Calculated properties

Compound	Symmetry	Case	measured	Functional	Remark	Surface energy per unit area [J m⁻²]
orthorhombic WMoSi<sub>4</sub>	Cmme, No. 67	(110)-oriented surface, 7.8 Å thick film	-	DFT (LDA)	doubtful: it includes the strain energy of another functional's geometry	2.85
B2 ScRu	-	(110)-oriented surface, 4.5 Å thick film	-	DFT-PBE	-	1.85
tetragonal In<sub>5</sub>P<sub>3</sub>Sb<sub>2</sub>	I-4m2, No. 119	(100)-oriented surface, 4.3 Å thick film	-	PET-OMAD-S (machine-learned potential)	-	0.47
herzenbergite (SnS)	-	(010)-oriented surface, 8.0 Å thick film	-	PET-OMAD-S (machine-learned potential)	-	0.40
tetragonal AlGaN<sub>2</sub>	P-4m2, No. 115	(100)-oriented surface, 11.0 Å thick film	-	DFT-PBE	doubtful: it includes the strain energy of another functional's geometry	2.00
LuSc2N3	P-3m1	(10-10) surface, 8.4 Å film	-	DFT-PBE	doubtful: it includes the strain energy of another functional's geometry	3.21
B2 CoFe	Pm-3m	(110) surface, 9.9 Å film	-	DFT (LDA)	doubtful: it includes the strain energy of another functional's geometry	2.82
N-melilite La<sub>2</sub>Si<sub>3</sub>N<sub>4</sub>O<sub>3</sub>	-	(100)-oriented surface, 3.9 Å thick film	-	MACE-MPA-0 (machine-learned potential)	-	1.51
L12 ZrIr<sub>3</sub>	Pm-3m, No. 221	(111)-oriented surface, 11.5 Å thick film	-	PET-OMat-S (machine-learned potential)	-	2.13
orthorhombic CoNi<sub>2</sub>Si<sub>6</sub>	Immm, No. 71	(001)-oriented surface, 22.9 Å thick film	-	DFT-PBE	-	1.29
tetragonal YC2	I4/mmm	(100) surface, 9.1 Å film	-	DFT-PBEsol	-	1.39
hexagonal ScAgGe	P-62m, No. 189	(10-10)-oriented surface, 3.9 Å thick film	-	PET-MAD-S 1.6 (machine-learned potential)	-	1.38
trigonal LaYO<sub>3</sub>	P3m1, No. 156	(11-20)-oriented surface, 7.6 Å thick film	-	MACE-MPA-0+D3(BJ) (machine-learned potential)	-	1.40
orthorhombic Fe<sub>2</sub>Co	Fmmm, No. 69	(100)-oriented surface, 7.0 Å thick film	-	DFT (LDA)	doubtful: it includes the strain energy of another functional's geometry	3.50
Mg2PCl	P3m1	(11-20) surface, 4.0 Å film	-	PET-MAD-S 1.6 (machine-learned potential)	-	0.54
rhombohedral Ga<sub>3</sub>Al<sub>2</sub>As<sub>5</sub>	R3m, No. 160	(11-20)-oriented surface, 8.1 Å thick film	-	MACE-MPA-0+D3(BJ) (machine-learned potential)	-	0.85
trigonal In<sub>2</sub>NP	P3m1, No. 156	(11-20)-oriented surface, 5.8 Å thick film	-	LAK	doubtful: it includes the strain energy of another functional's geometry	0.67
orthorhombic FeTeS	Pmn2<sub>1</sub>, No. 31	(010)-oriented surface, 19.4 Å thick film	-	DFT (r2SCAN)	doubtful	1.41
ilmenite-type MgSnO<sub>3</sub>	-	(0001)-oriented surface, 18.8 Å thick film	-	SCAN	doubtful: it includes the strain energy of another functional's geometry	1.07
rhombohedral MgZnO<sub>2</sub>	R-3m, No. 166	(11-20)-oriented surface, 4.6 Å thick film	-	DFT-PBE	-	1.80
rock-salt ZrC	Fm-3m, No. 225	(001)-oriented surface, 14.1 Å thick film	ZrC (Fm-3m): mean surface energy = 0.9 J/m²	PET-OMAD-S (machine-learned potential)	-	1.80
orthorhombic TiCrO<sub>4</sub>	Cmmm, No. 65	(100)-oriented surface, 6.4 Å thick film	-	DFT-PBEsol	-	0.59
trigonal InSc<sub>2</sub>N<sub>3</sub>	P3m1, No. 156	(11-20)-oriented surface, 5.2 Å thick film	-	PET-MAD-S 1.6 (machine-learned potential)	-	1.68
Hf2ZrC3	Immm	(001) surface, 9.9 Å film	-	DFT-PBE	-	3.56
hexagonal HfNbC<sub>2</sub>	P-6m2, No. 187	(11-20)-oriented surface, 6.4 Å thick film	-	DFT (r2SCAN)	-	3.48
PtNiGeSi	Pmn21	(100) surface, 7.0 Å film	-	MACE-MPA-0 (machine-learned potential)	-	1.34
cubic PdAl<sub>2</sub>	Fm-3m, No. 225	(311)-oriented surface, 8.9 Å thick film	-	PET-MAD-S 1.6 (machine-learned potential)	-	1.69
tetragonal IrCoCdSi	P4mm, No. 99	(110)-oriented surface, 8.0 Å thick film	-	DFT (r2SCAN)	doubtful: it includes the strain energy of another functional's geometry	1.62
tetragonal SiS<sub>2</sub>	-	(110)-oriented surface, 13.3 Å thick film	-	DFT (r2SCAN)	-	0.67
rhombohedral Zn<sub>5</sub>S<sub>3</sub>Se<sub>2</sub>	R3m, No. 160	(11-20)-oriented surface, 5.8 Å thick film	-	DFT-PBEsol	-	0.47
trigonal YNaOS	P3m1, No. 156	(11-20)-oriented surface, 6.4 Å thick film	-	DFT (LDA)	doubtful: it includes the strain energy of another functional's geometry	0.52
rock-salt ScN	Fm-3m	(001) surface, 8.9 Å film	-	DFT-PBEsol	-	1.35